{"formula": "m-HfO2", "case": "point defect Mn_{Hf}, total magnetic moment 3 μB for q = 0 and 4 μB for q = -1", "xc": "r2SCAN", "remark": "the host also self-traps holes; such barriers missed their lab check, and real ones can be far lower", "classical hole capture barrier at charge -1 from the configuration coordinate diagram [eV]": 0.13, "Marcus barrier height for hole trapping at the defect with charge -1 [eV]": 0.08}